We ran r2SCAN meta-GGA on NaScP2S6 [Fdd2] and found that its magnetic moment is 0.00 μB per atom.

We ran r2SCAN meta-GGA on ScHfRu2 [Fm-3m] and found that its magnetic moment is 0.00 μB per atom.

When Sr$_{2}$Pd$_{3}$ [P6$_{3}$/mmc] is calculated with r2SCAN meta-GGA, the magnetic moment is 0.00 μB per atom.

When Nb$_{5}$Pd$_{2}$ [Fmmm] is calculated with r²SCAN+rVV10, the magnetic moment is 0.00 μB per atom.

We ran r2SCAN meta-GGA on MgHf$_{3}$N$_{4}$ [C2/m] and found that its magnetic moment is 0.00 μB per atom.

We ran r²SCAN+U on KAgO [I4/mmm] and found that its magnetic moment is 0.00 μB per atom.

We ran B3LYP on LaLu7Bi8O32 [I4] and found that its magnetic moment is 0.00 μB per atom.

When Ag$_{24}$TeS$_{7}$F$_{8}$ [R3] is calculated with r2SCAN meta-GGA, the magnetic moment is 0.00 μB per atom.

We ran r²SCAN+rVV10 on RbYTe$_{2}$ [P6$_{3}$/mmc] and found that its magnetic moment is 0.00 μB per atom.

We ran r2SCAN meta-GGA on Nd$_{4}$Mg$_{3}$Os$_{2}$ [P2/m] (remark: 4f moments left out) and found that its magnetic moment is 0.00 μB per atom.

We ran r2SCAN meta-GGA on LaNi2PtB [Imma] and found that its magnetic moment is 0.00 μB per atom.

When Ti6O [P-31m] is calculated with r²SCAN+rVV10, the magnetic moment is 0.00 μB per atom.

When BaBeSiO$_{4}$ [Cm] is calculated with r2SCAN meta-GGA, the magnetic moment is 0.00 μB per atom.

We ran r²SCAN+rVV10 on YbMg$_{2}$Bi$_{2}$ [P$\bar{3}$m1] and found that its magnetic moment is 0.00 μB per atom.

Experimentally, Y2Co17 (R-3m) has a saturation moment per atom of 1.42 μB (Th2Zn17 type). When rhombohedral Y$_{2}$Co$_{17}$ is calculated with r2SCAN meta-GGA, the magnetic moment is 1.51 μB per atom.

We ran r2SCAN meta-GGA on Hf$_{4}$AlSi [I422] and found that its magnetic moment is 0.00 μB per atom.